Crystal, Method, Remark, Result
the reaction Al(CH3CH(CH2)CH3)Cl* → Al(CH3CH(CH2)CH3)* + Cl* on Al-terminated Al3Ti(110), harmonic transition-state theory on r2SCAN+rVV10//rev-vdW-DF2, the same calculation in rev-vdW-DF2 missed its lab check on barriers, log10 k_fwd (s⁻¹) at 200 °C 10.0; log10 k_fwd (s⁻¹) at 300 °C 10.5; log10 k_fwd (s⁻¹) at 400 °C 10.8; base-10 logarithm of the per-site reverse rate constant in s⁻¹ at 300 °C and unit coverages 12.5
MoI₂* dissociation to MoI* + I* at the (321) surface of molybdenum, harmonic transition-state theory on optB88-vdW//rev-vdW-DF2, the same calculation in rev-vdW-DF2 missed its lab check on barriers; DFT didn't follow the whole path, log10 k_fwd (s⁻¹) at 200 °C 9.9; log10 k_fwd (s⁻¹) at 300 °C 10.3; log10 k_fwd (s⁻¹) at 400 °C 10.6; base-10 logarithm of the per-site reverse rate constant in s⁻¹ at 300 °C and unit coverages 10.8
cyclo[CCCCHCHCH](ads) → CCHCHCHCC(ads) on Rh(211), harmonic transition-state theory on optB88-vdW//rev-vdW-DF2, "the same calculation in rev-vdW-DF2 missed its lab check on barriers; the barrier may be too low, as DFT didn't follow the whole path", log10 k_fwd (s⁻¹) at 200 °C 6.5; log10 k_fwd (s⁻¹) at 300 °C 7.5; log10 k_fwd (s⁻¹) at 400 °C 8.3; common logarithm of the rate constant of the back reaction in s⁻¹ at 300 °C 3.8
CH₃CH₂CH₂CH₂* dissociation to CH₃CH₂CHCH₂* + H* at the (101̄5) surface of ruthenium, harmonic transition-state theory on r2SCAN+rVV10//rev-vdW-DF2, the same calculation in rev-vdW-DF2 missed its lab check on barriers, log10 k_fwd (s⁻¹) at 200 °C 13.0; log10 k_fwd (s⁻¹) at 300 °C 13.1; log10 k_fwd (s⁻¹) at 400 °C 13.1; base-10 logarithm of the per-site reverse rate constant in s⁻¹ at 300 °C and unit coverages 5.9
reaction AlCpCl* → AlCl* + (Cp)* on Al/Co-terminated CoAl(110), harmonic transition-state theory on rev-vdW-DF2, this method missed its lab check on barriers, log10 k_fwd (s⁻¹) at 200 °C 8.7; log10 k_fwd (s⁻¹) at 300 °C 9.6; log10 k_fwd (s⁻¹) at 400 °C 10.2; base-10 logarithm of the per-site reverse rate constant in s⁻¹ at 300 °C and unit coverages 10.6
decomposition of adsorbed CH₃CC to adsorbed CH₂CC and adsorbed H on the silicon-terminated (101̄1) face of hexagonal MoSi₂, harmonic transition-state theory on optB88-vdW//rev-vdW-DF2, the same calculation in rev-vdW-DF2 missed its lab check on barriers, log10 k_fwd (s⁻¹) at 200 °C -0.8; log10 k_fwd (s⁻¹) at 300 °C 1.6; log10 k_fwd (s⁻¹) at 400 °C 3.3; base-10 logarithm of the per-site reverse rate constant in s⁻¹ at 300 °C and unit coverages 6.0
CH₃N(CH₃)CH₂C(CH₃)(O)O* dissociation to CH₃N(CH₃)CH₂C(CH₃)O* + O* at the (111) surface of copper, harmonic transition-state theory on r2SCAN+rVV10//rev-vdW-DF2, the same calculation in rev-vdW-DF2 missed its lab check on barriers, log10 k_fwd (s⁻¹) at 200 °C 9.5; log10 k_fwd (s⁻¹) at 300 °C 10.2; log10 k_fwd (s⁻¹) at 400 °C 10.6
IrO(CH₂CHCHCH₂)* dissociation to Ir(CH₂CHCHCH₂)* + O* at the (111) surface of iridium, harmonic transition-state theory on optB88-vdW//rev-vdW-DF2, the same calculation in rev-vdW-DF2 missed its lab check on barriers, log10 k_fwd (s⁻¹) at 200 °C 8.5; log10 k_fwd (s⁻¹) at 300 °C 9.3; log10 k_fwd (s⁻¹) at 400 °C 9.9; base-10 logarithm of the per-site reverse rate constant in s⁻¹ at 300 °C and unit coverages 8.3
cyclo[CH(SiCl)CHCHCHCH]* -> (Cp)* + SiCl* on Co/Si-terminated CoSi₂(110), harmonic transition-state theory on r2SCAN+rVV10//rev-vdW-DF2, the same calculation in rev-vdW-DF2 missed its lab check on barriers, log10 k_fwd (s⁻¹) at 200 °C 5.4; log10 k_fwd (s⁻¹) at 300 °C 7.0; log10 k_fwd (s⁻¹) at 400 °C 8.1; base-10 logarithm of the per-site reverse rate constant in s⁻¹ at 300 °C and unit coverages 2.3
SiHI* → SiI* + H* on Ni/Si-terminated NiSi(111), harmonic transition-state theory on RPBE//rev-vdW-DF2, the saddle has no imaginary mode on a rigid slab, log10 k_fwd (s⁻¹) at 200 °C 8.2; log10 k_fwd (s⁻¹) at 300 °C 9.0; log10 k_fwd (s⁻¹) at 400 °C 9.5; base-10 logarithm of the per-site reverse rate constant in s⁻¹ at 300 °C and unit coverages 1.6
CH₂N* dissociation into HCN* and H* on the Si-terminated C49-TiSi₂(021) surface (a < c < b), harmonic transition-state theory on r2SCAN+rVV10//rev-vdW-DF2, the same calculation in rev-vdW-DF2 missed its lab check on barriers, log10 k_fwd (s⁻¹) at 200 °C 4.7; log10 k_fwd (s⁻¹) at 300 °C 6.2; log10 k_fwd (s⁻¹) at 400 °C 7.2; base-10 logarithm of the per-site reverse rate constant in s⁻¹ at 300 °C and unit coverages 6.8
the reaction CHC* → C2* + H* on Si-terminated tetragonal WSi2(112), harmonic transition-state theory on optB88-vdW//rev-vdW-DF2, the same calculation in rev-vdW-DF2 missed its lab check on barriers; a much lower path may exist, log10 k_fwd (s⁻¹) at 200 °C -5.1; log10 k_fwd (s⁻¹) at 300 °C -1.8; log10 k_fwd (s⁻¹) at 400 °C 0.5; base-10 logarithm of the per-site reverse rate constant in s⁻¹ at 300 °C and unit coverages 5.7
SiH₂Br(ads) → SiHBr(ads) + H(ads) on Si-terminated NbSi₂(101̄2), harmonic transition-state theory on r2SCAN+rVV10//rev-vdW-DF2, the same calculation in rev-vdW-DF2 missed its lab check on barriers; further bonds break past the saddle, log10 k_fwd (s⁻¹) at 200 °C 13.0; log10 k_fwd (s⁻¹) at 300 °C 13.1; log10 k_fwd (s⁻¹) at 400 °C 13.1; base-10 logarithm of the per-site reverse rate constant in s⁻¹ at 300 °C and unit coverages 9.2